Relaxed structures from a DFT study of the gas-phase ligand exchange SiF4 + AlI3 → SiF3I + AlFI2

They can include metastable forms and fragments. Learned potentials proposed many of the starting structures.

The products' complex (1 Al, 4 F, 3 I and 1 Si atoms, singlet), relaxed in ωB97X-D3(BJ):
9
pbc="F F F"
F -0.427 -0.689 -2.222
Si 0.03 -1.334 -0.871
F 0.721 1.584 -0.583
F -0.654 -0.424 0.31
F -0.698 -2.714 -0.698
Al -0.15 1.457 0.829
I 2.346 -1.498 -0.569
I 1.148 1.052 2.859
I -2.315 2.565 0.946
